Computed values

clean Ag(111), ordered monolayer of the amine C10H6F17N (R-NH2 → RNH2*, R = 1H,1H,2H,2H-perfluorodecyl), grafting density 2.78 molecules/nm², 1 per simulation cell / optB88-vdW on rev-vdW-DF2 geometries (remark: this kind of calculation missed its lab check; such changes were mostly too negative; noisy by about 0.05 eV) / change in work function on coating -0.94 eV
unfunctionalized RuAl(110), ordered monolayer of the thiol C12H26S (R-SH → RS* + ½ H2, R = dodecyl), grafting density 3.19 molecules/nm², 2 per simulation cell / rev-vdW-DF2 (remark: this kind of calculation missed its lab check; r2SCAN+rVV10's magnetism here may be an artefact; such changes were mostly too negative) / change in work function on coating -1.17 eV
clean Rh(111), ordered monolayer of the carboxylic acid C3H6O2 (R-COOH → RCOO* + ½ H2, R = ethyl), grafting density 4.6 molecules/nm², 2 per simulation cell / optB88-vdW on rev-vdW-DF2 geometries (remark: this kind of calculation missed its lab check; such changes were mostly too negative; noisy by about 0.05 eV) / change in work function on coating -1.55 eV
pristine (110) surface of rutile SnO$_{2}$, ordered monolayer of the carboxylic acid C9H18O2 (R-COOH → RCOO* + H*, R = octyl, H* on a surface anion), grafting density 4.66 molecules/nm², 2 per simulation cell / optB88-vdW on rev-vdW-DF2 geometries (remark: this kind of calculation missed its lab check; sensitive to the slab's thickness; such changes were mostly too negative; not every molecule is bonded to the surface; protons moved, so the layer isn't quite the equation's product) / change in work function on coating (the step in the vacuum level, with no band bending) -2.16 eV
bare ($\bar{1}$11)-oriented monoclinic ZrO$_{2}$ surface, ordered monolayer of the alcohol C4H10O (R-OH → RO* + H*, R = butyl, H* on a surface anion), grafting density 4.51 molecules/nm², 2 per simulation cell / optB88-vdW on rev-vdW-DF2 geometries (remark: this kind of calculation missed its lab check; such changes were mostly too negative; protons moved, so the layer isn't quite the equation's product) / change in work function on coating (the step in the vacuum level, with no band bending) -1.47 eV
pristine (110) surface of rutile TiO$_{2}$, ordered monolayer of the thiol C6HF5S (R-SH → RS* + H*, R = pentafluorophenyl, H* on a surface anion), grafting density 2.61 molecules/nm², 1 per simulation cell / r2SCAN+rVV10 on rev-vdW-DF2 geometries (remark: this kind of calculation missed its lab check; sensitive to the slab's thickness; such changes were mostly too negative) / change in work function on coating (the step in the vacuum level, with no band bending) 0.45 eV
bare wurtzite ZnO(10-10), ordered monolayer of the thiol C12H23F3S (R-SH → RS* + H*, R = 12,12,12-trifluorododecyl, H* on a surface anion), 2.39 molecules per nm², 2 per cell / optB88-vdW on rev-vdW-DF2 geometries (remark: this kind of calculation missed its lab check; such changes were mostly too negative) / change in work function on coating (the step in the vacuum level, with no band bending) -0.74 eV
bare α-Al2O3(1-102), ordered monolayer of the phosphonic acid C8H19O3P (R-PO(OH)2 → RPO3H* + H*, R = octyl, H* on a surface anion), 4.11 molecules per nm², 1 per cell / r2SCAN+rVV10 on rev-vdW-DF2 geometries (remark: this kind of calculation missed its lab check; such changes were mostly too negative) / change in work function on coating (the step in the vacuum level, with no band bending) -1.12 eV
unfunctionalized TiN(100), ordered monolayer of the phosphonic acid C7H9O3P (R-PO(OH)2 → RPO3H* + ½ H2, R = benzyl), grafting density 3.2 molecules/nm², 2 per simulation cell / rev-vdW-DF2 (remark: this kind of calculation missed its lab check; such changes were mostly too negative) / change in work function on coating 0.45 eV
bare Al(111), ordered monolayer of the carboxylic acid C7H6O2 (R-COOH → RCOO* + ½ H2, R = phenyl), 3.63 molecules per nm², 1 per cell / BEEF-vdW on rev-vdW-DF2 geometries (remark: this kind of calculation missed its lab check; such changes were mostly too negative; a thicker slab binds a little more weakly) / change in work function on coating -1.55 eV
clean Ir(111), ordered monolayer of the phosphonic acid C11H26NO3P (R-PO(OH)2 → RPO3H* + ½ H2, R = 11-aminoundecyl), grafting density 5.24 molecules/nm², 1 per simulation cell / BEEF-vdW on rev-vdW-DF2 geometries (remark: this kind of calculation missed its lab check; such changes were mostly too negative) / change in work function on coating -2.83 eV
bare CoSi2(111), ending in a Si-Co-Si trilayer, ordered monolayer of the amine C12H27N (R-NH2 → RNH2*, R = dodecyl), grafting density 5.47 molecules/nm², 2 per simulation cell / r2SCAN+rVV10 on rev-vdW-DF2 geometries (remark: this kind of calculation missed its lab check; such changes were mostly too negative; not every molecule is bonded to the surface) / change in work function on coating -2.81 eV